Computed values

[r2SCAN] B2 NiAl (Pm-3m): theoretical VBM–CBM gap = 0.00 eV; vs expt.: band gap = 0 eV (CsCl structure, metallic, no gap)
[HSE06] CdIn3GeN5 (C2221): theoretical VBM–CBM gap = 0.95 eV